Calculated properties

formula  system  theory  remark  E_ads − E_ads(clean surface), positive if weaker [eV]
CuCl adsorbed on Al-terminated θ-CuAl2(001) precovered with 5.5 Cl per nm²  1.46 nm² cell  rev-vdW-DF2  this method missed its lab check on clean surfaces; the layer rearranges into a higher form than its reference, and a lower one may exist; an adsorbed state may be short-lived  0.66
CH3CH2OH adsorbed on Ru(0001) precovered with 1.3 PhEt per nm²  1.59 nm² cell, PhEt: ethylbenzene  r2SCAN+rVV10//rev-vdW-DF2  the same calculation in rev-vdW-DF2 missed its lab check on clean surfaces; the clean surface's cell may differ in width  0.16
Mo(N(CH3)2)4 adsorbed on Mo(110) precovered with 1.7 N(CH3)2 per nm²  slab area 1.75 × 10⁻¹⁴ cm² per cell  rev-vdW-DF2  this method missed its lab check on clean surfaces; an adsorbed state may be short-lived  0.38
Rh(C2H4)2(acac) adsorbed on Rh(211) precovered with 11.2 B per nm²  1.78 nm² cell, acac: acetylacetonate  rev-vdW-DF2  this method missed its lab check on clean surfaces; it binds differently on the clean surface  0.02
Al(CH3CH(CH2)CH3)3 adsorbed on Al/Ni-terminated NiAl(110) precovered with 12.2 Al per nm²  slab area 1.64 × 10⁻¹⁴ cm² per cell  RPBE//rev-vdW-DF2  the same calculation in rev-vdW-DF2 missed its lab check on clean surfaces; an adsorbed state may be short-lived  -0.16
SiH3 adsorbed on Si-terminated NiSi2(111) precovered with 3.3 (EtCp) per nm²  slab area 1.54 × 10⁻¹⁴ cm² per cell  RPBE//rev-vdW-DF2  the same calculation in rev-vdW-DF2 missed its lab check on clean surfaces; the layer has a lower arrangement that the search missed; the search may have missed a lower arrangement of the layer; the clean surface's cell may differ in width  0.76
Cl-precovered (10.3 atoms/nm²), Si-terminated C54-TiSi2(111) with adsorbed Si3H8  slab area 1.36 × 10⁻¹⁴ cm² per cell  optB88-vdW//rev-vdW-DF2  the same calculation in rev-vdW-DF2 missed its lab check on clean surfaces; the surface itself rearranges; the layer rearranges into a lower form than its reference; an adsorbed state may be short-lived; it may split as it lands; the layer has a lower arrangement that the search missed; may include a further rebuilding of the surface; it binds differently on the clean surface  0.20
H2 on Al/Sc-terminated Al3Sc(111) in the presence of preadsorbed nitrogen (13.8 × 10¹⁴ atoms/cm²)  slab area 1.16 × 10⁻¹⁴ cm² per cell  optB88-vdW//rev-vdW-DF2  the same calculation in rev-vdW-DF2 missed its lab check on clean surfaces; the surface itself rearranges; the layer rearranges into a lower form than its reference; the layer is metastable; it binds differently on the clean surface  0.17
adsorbed atomic Cl on Si-terminated Mo3Si(110) precovered with C6H6 at 3.0 × 10¹⁴ cm⁻²  slab area 2.03 × 10⁻¹⁴ cm² per cell  r2SCAN+rVV10//rev-vdW-DF2  the same calculation in rev-vdW-DF2 missed its lab check on clean surfaces; the clean surface's cell may differ in width  -0.15
CH3OH adsorbed on Ir(111) precovered with 1.9 (EtCp) per nm²  1.61 nm² cell  r2SCAN+rVV10//rev-vdW-DF2  the same calculation in rev-vdW-DF2 missed its lab check on clean surfaces; the clean surface's cell may differ in width; it binds differently on the clean surface  0.23
IrH(PF3)4 adsorbed on Si-terminated IrSi(011) (axes b < a < c) precovered with 5.1 Cl per nm²  slab area 1.57 × 10⁻¹⁴ cm² per cell  rev-vdW-DF2  this method missed its lab check on clean surfaces; it binds differently on the clean surface  0.56
SiH3N(CH3)2 adsorbed on Ni-terminated δ-Ni2Si(100) (axes b < a < c) precovered with 1.3 iPr-amd per nm²  1.57 nm² cell, iPr-amd: N,N'-diisopropylacetamidinate  r2SCAN+rVV10//rev-vdW-DF2  the same calculation in rev-vdW-DF2 missed its lab check on clean surfaces; the surface itself rearranges; the layer rearranges into a higher form than its reference, and a lower one may exist; an adsorbed state may be short-lived; it may split as it lands; the clean surface's cell may differ in width  0.57